DFT results

[DFT-HSE06] orthorhombic Au₄Pd₆LaBa in Immm, No. 71: density of states within about 0.4 eV of the Fermi level = 0.252 states/eV per atom
[DFT-HSE06] orthorhombic PtCu in Pmma, No. 51: density of states within about 0.4 eV of the Fermi level = 0.451 states/eV per atom, highest zone-centre vibration of the computed cell = 225.9 cm⁻¹
[BEEF-vdW] Ti2BiSb3 in Fmm2: density of states within about 0.4 eV of the Fermi level = 0.523 states/eV per atom
[PBEsol+SOC] monoclinic Ni₂CoPt₆Mg₃ in C2/m, No. 12: density of states within about 0.4 eV of the Fermi level = 0.868 states/eV per atom, largest spin moment on one atom = 1.795 μB, largest orbital moment on one atom, in size = 0.119 μB
[SOGGA] orthorhombic AlCu in Pmma, No. 51, using the AgAl cell parameters: density of states within about 0.4 eV of the Fermi level = 0.287 states/eV per atom, highest zone-centre vibration of the computed cell = 197.0 cm⁻¹
[MS-B86bl] monoclinic CoY in P2₁/m, No. 11: density of states within about 0.4 eV of the Fermi level = 1.120 states/eV per atom
[BEEF-vdW] monoclinic ordered Zr₀.₅Ti₀.₅V₅ in C2/m, No. 12: density of states within about 0.4 eV of the Fermi level = 1.721 states/eV per atom
[r²SCAN+SOC] Zr4Hf4SiGe3 in I4mm, on the lattice of Zr4Ti4SiGe3: density of states within about 0.4 eV of the Fermi level = 0.586 states/eV per atom
[TASK] Ga4Al2N3As3 in P-4m2: density of states within about 0.4 eV of the Fermi level = 0.091 states/eV per atom
[rMS-RPBEl] TaNbPt2S6Se2 in Cm: density of states within about 0.4 eV of the Fermi level = 0.400 states/eV per atom
[DFT-r2SCAN] tetragonal Bi₃SnHf₂ in P-4m2, No. 115: density of states within about 0.4 eV of the Fermi level = 0.398 states/eV per atom, highest zone-centre vibration of the computed cell = 179.6 cm⁻¹
[DFT-HSE06] orthorhombic Zn₃Sc₆CdMg₂ in Cmmm, No. 65: density of states within about 0.4 eV of the Fermi level = 0.611 states/eV per atom
[vdW-DF2] monoclinic In₃N₂As in Cm, No. 8: density of states within about 0.4 eV of the Fermi level = 0.087 states/eV per atom
[DFT-HSE06] rhombohedral AlCo₃Zr₂ in R-3m, No. 166: density of states within about 0.4 eV of the Fermi level = 0.476 states/eV per atom
[TASK] orthorhombic Al₂Ga₂Sb₃P₇ in Imm2, No. 44: density of states within about 0.4 eV of the Fermi level = 0.184 states/eV per atom
[AM05] orthorhombic Nb₆Ti₂Zr in Fmmm, No. 69: density of states within about 0.4 eV of the Fermi level = 1.535 states/eV per atom